Computed values

Ag<sub>2</sub>CdSnSTe<sub>3</sub> (Cm), under uniaxial strain of -1% in the [010] direction by GW (G0W0 from r2SCAN) -> calculated band gap 0.52 eV
Ag<sub>2</sub>BiGaS<sub>4</sub> (I-4), constrained to the Ag<sub>2</sub>BiGaSe<sub>4</sub> lattice by r2SCAN -> lowest optical phonon at the zone centre (negative if imaginary) 29.94 cm⁻¹, mean electronic relative permittivity 6.731, long-wavelength refractive index (mean over directions) 2.595, birefringence (extraordinary less ordinary index) 0.085
Fe<sub>5</sub>Ga (C2/m), under uniaxial strain of +2.4% in the [010] direction by PBEsol -> calculated band gap 0.00 eV
Sc<sub>2</sub>C (P-3m1), under biaxial strain of +0.5% in the (0001) plane by PBEsol (remark: without LO-TO splitting) -> top optical phonon 468 cm⁻¹
VCuAl (I4mm) by PET-OMAD-S (machine-learned potential) -> lowest optical phonon at the zone centre (negative if imaginary) 185.8 cm⁻¹
Ga3B2P3Sb2 (R3m), -0.5% biaxial strain in the (0001) plane by optB86b-vdW -> density of states within about 0.2 eV of the Fermi level 0.119 states/eV per atom
InAl<sub>4</sub>SbAs<sub>4</sub> (Imm2) by AM05 -> calculated smallest direct gap 0.887 eV
Ca<sub>3</sub>Se<sub>2</sub>Te (P-3m1) by PET-OMat-S+D3(BJ) (machine-learned potential) (remark: without LO-TO splitting) -> top optical phonon 253 cm⁻¹
Ge<sub>5</sub>C<sub>3</sub> (R3m) by HISS -> density of states within about 0.2 eV of the Fermi level 0.108 states/eV per atom
Sr<sub>2</sub>Mg<sub>2</sub>Pt<sub>2</sub>Si<sub>3</sub>Ge (C2) by HSE06 -> energy of formation -0.67 eV per atom
Y<sub>2</sub>Co<sub>4</sub>AlGa<sub>3</sub> (Amm2), constrained to the Y<sub>2</sub>Rh<sub>4</sub>AlGa<sub>3</sub> lattice by PBEsol -> lowest optical phonon at the zone centre (negative if imaginary) 52.00 cm⁻¹
BaZn<sub>2</sub> (P6/mmm) by r2SCAN+SOC -> energy of formation -0.20 eV per atom